Simulation summary

Within DFT (r2SCAN), interstitial oxygen near the interface between amorphous HfO₂ and the underlying amorphous In₃GaZn₂O₈ (1.4 Å into amorphous HfO₂ from interface 2, bonded to 2 Hf + 1 O at charge 0 and to 2 Hf + 1 Zn at charge -2) (remark: one site in one model; one charge is only metastable; the defect moves or rebonds away from this site; not converged with the cell's size; the same calculation in HSE06 missed its lab check) is found to have an E(0/-1) − E_V, with E_V of amorphous In₃GaZn₂O₈ of 1.45 eV.